{"compound": "WMoS2Te2", "space_group": "Cm", "method": "PBE+D3(BJ)", "lattice constant a [Å]": 12.93, "lattice constant b [Å]": 3.323, "lattice constant c [Å]": 5.757, "density [g/cm³]": 8.137, "mean distance to the nearest neighbour [Å]": 2.511, "β of the conventional cell [°]": 98.56}
{"compound": "TiSnS3Se", "space_group": "P3m1", "system": "neutral antisite Se on the S sublattice (site 1 of 6), relative to the pure elements, supercell of 36 atoms", "method": "PET-OMat-S+D3(BJ) (machine-learned potential)", "formation energy [eV]": 0.42}
{"compound": "ordered Sn0.5Ge0.5O2(100) surface", "space_group": "P-42_1m", "system": "7.0 Å thick layer", "method": "hybrid DFT (HSE06)", "computed smallest direct gap [eV]": 3.135}
{"compound": "zinc germanium nitride (ZnGeN2)", "space_group": "R3m", "system": "substitutional Au on the Zn site, 1 out of 7", "method": "DFT-PBEsol", "lattice constant a [Å]": 3.197, "lattice constant c [Å]": 15.93, "mean distance from the doped site to its 4 nearest neighbours [Å]": 2.175, "change in volume per atom [%]": 1.979}
{"compound": "SiO2", "system": "(001) film, about 9 Å thick, with Se for the outermost O", "method": "RPBE+D3", "computed smallest direct gap [eV]": 2.566}
{"compound": "Cu3Al2InO6", "space_group": "C2/m", "method": "MACE-MPA-0 (machine-learned potential)", "formation energy [eV/atom]": -1.86}
{"compound": "ScInAl2N4", "space_group": "Pm", "method": "DFT-PBE", "static dielectric constant": 11.8}
{"compound": "Mo2P2O", "space_group": "R-3m", "system": "(0001) surface, 12.4 Å film", "method": "DFT-PBE", "density of states within about 0.2 eV of the Fermi level [states/eV per atom]": 0.778}
{"compound": "Ti2HfCN2(10-10) surface", "space_group": "P-3m1", "system": "5.3 Å thick layer", "method": "DFT (LDA)", "work function [eV]": 4.16}
{"compound": "europium hexaboride (EuB6)", "space_group": "Pm-3m", "system": "neutral vacancy on the B sublattice, simulation box of 28 atoms", "method": "DFT-PBEsol", "mean outward shift of the defect site's first shell of neighbours [Å]": -0.001, "largest shift of a host atom [Å]": 0.047}
{"compound": "MoSSe", "space_group": "P6_3mc", "system": "isolated sheet, N = 2 layers", "method": "SevenNet-l3i5+D3(BJ) (machine-learned potential)", "cleavage energy [J/m2]": 0.54}
{"compound": "Ti4C3N", "space_group": "R-3m", "system": "neutral vacancy on the N sublattice, simulation box of 32 atoms", "method": "DFT-PBEsol", "mean outward shift of the defect site's first shell of neighbours [Å]": 0.059, "largest shift of a host atom [Å]": 0.062}
{"compound": "Au4In3Sn", "space_group": "Pmm2", "method": "revPBE", "remark": "doubtful: it relaxed to a cell whose proportions differ from the given one's by over 8%", "density of states within about 0.4 eV of the Fermi level [states/eV per atom]": 0.341}
{"compound": "MnZnS2", "system": "thin film exposing the (110) face, ~7 Å thick ({100} of the parent cubic lattice), outermost Mn replaced by Mg", "method": "DFT (LDA)", "remark": "doubtful", "work function [eV]": 4.30}
{"compound": "Hf6S10TeSe", "system": "isolated sheet", "method": "DFT-PBE", "ionization potential [eV]": 5.69}
{"compound": "ordered Hf0.5Ti0.5O2", "space_group": "P2_12_12", "system": "substitutional Bi on the Ti site, 1 out of 4", "method": "optB88-vdW", "remark": "doubtful: it includes the strain energy of another functional's geometry", "substitution energy [eV]": 7.53}
{"compound": "hcp Fe", "space_group": "P63/mmc", "system": "(0001) surface, 5.7 Å film", "method": "DFT-PBEsol", "remark": "doubtful: it includes the strain energy of another functional's geometry", "surface energy [J/m2]": 3.27, "experiment": "Fe (phase not stated): mean surface energy = 1.95 J/m² (crystal-vapour)"}
{"compound": "Na4MnN2S", "space_group": "P4/mmm", "system": "neutral S-on-N antisite, 32-atom cell", "method": "DFT-PBEsol", "largest shift of a host atom [Å]": 0.786}
{"compound": "antimony (Sb)", "system": "thin film exposing the (11-20) face, ~11 Å thick", "method": "DFT-PBE", "computed band gap [eV]": 0.00}
{"compound": "Pd4Te5Se3", "space_group": "R3", "method": "PET-OMAD-S (machine-learned potential)", "volume [Å³/atom]": 22.1}
{"compound": "HgZn4Se3Te2", "space_group": "R3m", "system": "(11-20) surface, 8.3 Å film", "method": "DFT (r2SCAN)", "ionization potential [eV]": 5.55}
{"compound": "Nb2Cr2CN(110) surface", "space_group": "P4mm", "system": "8.6 Å thick layer", "method": "DFT (LDA)", "remark": "doubtful", "computed band gap [eV]": 0.00}
{"compound": "HfTiSe4", "space_group": "P-3m1", "system": "neutral Hf vacancy, 24-atom cell", "method": "rev-vdW-DF2", "density of states within about 0.4 eV of the Fermi level [states/eV per atom]": 0.497}
{"compound": "HfMoN2", "space_group": "P-6m2", "method": "DFT-PBEsol", "elastic constant C13 [GPa]": 174.2, "elastic constant C33 [GPa]": 669.5, "elastic constant C44 [GPa]": 194.4, "Poisson's ratio (Hill average)": 0.241, "longitudinal speed of sound in a polycrystal [km/s]": 7.010, "transverse speed of sound in a polycrystal [km/s]": 4.092}